At the r2SCAN+rVV10 level, a surface Co atom (bonded to 9 Co, and to Cl of the adsorbate; level with the adsorbate-free surface's top heavy atom; one of 6 alike) beside reacted Si(nPr)Cl3 (split into C3H7ClSi (on Co) and 2 × Cl (on Co)) on clean (0001) surface of cobalt (surface coverage 1.19 nm⁻²) (remark: other products may be lower) shows a minimum bond distance r_min(Co–Co) of 2.38 Å, a maximum Co–Co bond length of 2.53 Å and a Co(surface)-Cl(adsorbate) bond distance of 2.34 Å.